Computed values

| compound | symmetry | system | functional | remark | CBM depth below vacuum [eV] |
|---|---|---|---|---|---|
| CsAc2F7 | Cmmm | (100) surface, 15.5 Å film | DFT-HSE06 | - | 1.32 |
| InSb2S4F | - | As substituting for Sb (5-fold site) in a sheet, 1 in 8 | r2SCAN+D3(BJ)-ATM | doubtful | 4.00 |
| GeO6PbTe(11-20) surface | P312, no. 149 | 5.1 Å slab | DFT-HSE06 | - | 3.15 |
| Bi2S2Se | Immm | (010) surface, 8.3 Å film | DFT-r2SCAN | - | 4.57 |
| In2Al2NP3 | P3m1 | (11-20) surface, 3.8 Å film | HSE12s | - | 3.25 |
| O4PtSn(110) surface | I41md, no. 109 | 4.6 Å slab | DFT-PBEsol | - | 6.05 |
| BeMgO4Zn2(100) surface | I-42m, no. 121 | 8.8 Å slab | BEEF-vdW | - | 5.65 |
| HgSnS | P3m1 | (11-20) surface, 9.9 Å film | DFT (LDA) | - | 4.02 |
| CaY2Se4 | Imma | (110) surface, 8.7 Å film | HSEsol+SOC | - | 3.29 |
| Cs2BaSn2S4 | C2/m | (010) surface, 6.2 Å film | DFT (LDA) | - | 2.79 |
| AsAu2Ca2Sb(11-20) surface | P3m1, no. 156 | 4.5 Å slab | MVS | - | 2.91 |
| MgPb3S4(11-20) surface | R-3m, no. 166 | 10.1 Å slab | HISS | - | 3.80 |